Calculated properties

optB88-vdW predicts that a Hf atom occupying a Mo lattice site in NbMo2Si6 in C222 (1 in 8) (remark: doubtful: the average over energy may be far from the value at the Fermi level itself, and can even change the other way) has a density of states within about 0.4 eV of the Fermi level of 0.283 states/eV per atom.
PBEsol gives hexagonal Pd2Ge in P-62m a density of states within about 0.4 eV of the Fermi level of 0.249 states/eV per atom.
TASK gives a neutral Ti-on-Pd antisite defect in TiPdTe4 in P-3m1 (24-atom cell) a density of states within about 0.4 eV of the Fermi level of 0.523 states/eV per atom.
PBEsol gives a Lu atom occupying a Ba lattice site in B8 baria (1 in 18) a lattice constant a of 3.723 Å, a lattice constant c of 6.475 Å, a mean distance from the doped site to its 6 nearest neighbours of 2.313 Å and a change in volume per atom of -2.166 %.